Calculated properties

1. oxygen vacancy (V_O) close to the interface between amorphous La2O3 and amorphous HfO2, interface 2, depth 5.2 Å into a-HfO2, 3 hafnium neighbors: HSE06 (remark: one site in one model; a metastable level; includes a wider rearrangement of the stack; not converged with the cell's size; this method missed its lab check; includes rebonding) vertical charge transition level above the VBM of amorphous La2O3 (charge +1 → 0) 4.75 eV, ionic relaxation energy in charge state 0 after a vertical transition from charge state +1 1.31 eV, vertical charge transition level above the VBM of amorphous La2O3 (charge 0 → +1) 1.99 eV, ionic relaxation energy in charge state +1 after a vertical transition from charge state 0 1.45 eV, mass-weighted distortion ΔQ (+1/0) 32.2 amu^½ Å